First-principles data

r2SCAN predicts that monoclinic Ge1 K2 Pb1 Se4 Sn1 [Cm] has an E<sub>f</sub> of -0.79 eV per atom.